First-principles data

RPA+ on r²SCAN's orbitals predicts that Ni migration by the interstitial mechanism in GaN (wurtzite, charge +2, unpaired electrons: 2) (remark: this method missed its lab check) has a migration barrier (within the (0 0 1) plane) of 1.61 eV.
r²SCAN+rVV10 with HSE06 band edges gives a Se monovacancy (V_Se) in Zn3Te2Se (Cc) (optimal growth conditions for forming the defect) a formation energy with Fermi level in mid gap of 2.33 eV.
r²SCAN with HSE06 band edges gives a Zn self-interstitial (Zn_i) in ordered Mg0.75Zn0.25O (P-43m) (optimal growth conditions for forming the defect) a formation energy with Fermi level at valence band top (charge +2) of -2.70 eV.
r²SCAN predicts that Mn5GeB2 (001) (I4/mcm) (Ge-terminated, with 2 Mn beneath) has a work function of 4.6 eV.
DD-RSH-CAM predicts that a Cl-for-O substitution (Cl_O) in benitoite-type BaSi4O9 (12l site at (0.11, 0.44, 0.11)) has a transition level above valence band (+1/-1) of 6.40 eV and a transition level below conduction band (+1/-1) of 2.10 eV.
HSE06 predicts that cesium strontium fluoride (210) (Pm-3m) (terminated by half a layer of CsF, with SrF2 beneath, from the bulk band edges) has an ionization energy of 7.9 eV.
r²SCAN+rVV10 with HSE06 band edges gives a Ti monovacancy (V_Ti) in titanium disulfide (R-3m) (remark: further charges may be stable) a transition level above valence band (+2/0) of 0.06 eV, a transition level below conduction band (+2/0) of 0.59 eV, a transition level above valence band (0/-2) of 0.43 eV, a transition level below conduction band (0/-2) of 0.23 eV, a transition level above valence band (-2/-4) of 0.56 eV and a transition level below conduction band (-2/-4) of 0.10 eV.
r²SCAN predicts that Li9Al4Sn5 (0001) (P-3m1) (Li-terminated, with Sn beneath) has a mean surface energy of 0.18 J/m² and a mean tensile surface stress averaged over directions of 1.2 N/m.